DFT results

formula; symmetry; case; theory; result; experiment
LaNi2; P6/mmm; -; PBE; energy of formation -0.32 eV/atom; LaNi2 (phase not stated): formation enthalpy -59.9 kJ/mol, or -0.207 eV/atom
Cs2S3Ti; Cmcm; -; r2SCAN+rVV10; volume 30.6 Å³/atom; -
SiTcTh(101) surface; Pnma; -; RPBE; "adsorption energy of H by RPBE -0.64 eV; adsorption energy of N by RPBE -1.23 eV; adsorption energy of H less that of N by RPBE 0.59 eV"; -
In in Si(001) in the presence of Br (Δμ = −0.68 eV); -; -; r²SCAN; "surface energy 1.03 J/m²; mean surface stress 0.0473 N/m; distance to a phase boundary 0.38 eV; segregation energy -1.28 eV"; -
H4Hg2Zr3; I4/mmm; -; r2SCAN+rVV10; net moment 0.00 μB/atom; -
β-MnO2; P42/mnm; -; r2SCANh; energy of formation -1.91 eV/atom; formation enthalpy -124.2 kcal/mol (pyrolusite, 298 K)
HfO2: monoclinic HfO2 with 2 Ti and 2 H added, and 2 Hf removed, structure fd8f3c; -; -; our DFT code (PBEsol); energy from the start -1.27 eV; -
fluorite-type BaBr2; Fm-3m; -; r2SCAN+U ΔSCF, scaled to measurement; "energy of Eu²⁺'s lowest 4f-5d absorption 3.21 eV; energy of Eu²⁺'s 5d-4f emission 3.11 eV"; -
BiO2Tl; C2/c; -; r2SCAN+rVV10; energy of formation -1.08 eV/atom; -
Ce2Os; I4/mmm; -; PBE; "density 12.14 g/cm³; energy above competing phases 56 meV/atom; cohesive energy 5.84 eV/atom; states at Fermi level 1.56 per eV per atom"; -
INbO6(11-20) surface; R-3; -; r2SCAN+rVV10; "semilocal ionisation energy 8.45 eV; semilocal electron affinity 6.23 eV"; -
rock-salt BaTe; Fm-3m; (111) surface; HSE06, with the vacuum from r2SCAN+rVV10; "ionisation energy by HSE06 2.83 eV; electron affinity by HSE06 0.52 eV"; BaTe (cubic, Fm-3m): ionisation energy 4.8 eV (298 K, photoelectric threshold), electron affinity 1.43 eV (298 K)
TbNiC2; Amm2; -; r²SCAN; energy of formation -0.45 eV/atom; -
BaNiSi; Pnma; compare: structure; PBEsol; "volume in PBEsol 23.55 Å³ per atom; formation energy in PBEsol -0.505 eV per atom"; -
CsS3; P-1; -; r2SCAN+rVV10; "density 3.15 g/cm³; energy above competing phases -6 meV/atom; cohesive energy 3.19 eV/atom"; density 3.076 g/cm³ (triclinic)
SiO2: α-quartz with 3 O added, in charge state −2, structure 596c86; -; -; our DFT code (PBEsol); energy from the start -0.89 eV; -
Cl9Cs3Er2; R-3c; -; r2SCAN+rVV10; energy of formation -2.63 eV/atom; -
BrNbS; I-4m2; -; r²SCAN; volume 23.0 Å³/atom; -
Ba2InPd2(11-1) surface; C2/c; -; r²SCAN; surface energy 0.59 J/m2; -
GaSe doped to 10^17.5 cm⁻³ with cadmium and grown at 600 °C with the anion chemical potential a fraction 0 of the way from the anion-poor to the anion-rich limit; -; -; VASP (PBEsol); "log10 of the holes per cm³ 5.648; acceptor level 0.0635 eV; supersaturation -0.185 eV"; -
rutile F2Mg(210) surface; -; -; r²SCAN; surface energy 0.93 J/m2; -
BDMAS (bis(dimethylamino)silane) at 100 °C; -; -; PySCF (B3LYP, small basis); "reaction energy on oxide -0.64 eV; log10 of the selectivity for oxide 9.27; log10 of the exposure that coats the hole, in Pa·s 8.32; log10 of the slower surface's coated share -8.79"; -
SrCaNi; P-62m; -; a learned potential, on a structure that the potential relaxed and DFT didn't; "volume by a learned potential, on a structure that it relaxed and DFT didn't 28.71 Å³ per atom; formation energy by a learned potential, on a structure that it relaxed and DFT didn't 0.038 eV per atom; energy above rivals by a learned potential, on a structure that it relaxed and DFT didn't 112 meV per atom"; -
L21 AlCu2Zr; -; -; r²SCAN; "density 6.82 g/cm³; energy above competing phases 7 meV/atom; cohesive energy 4.66 eV/atom; states at Fermi level 0.30 per eV per atom"; -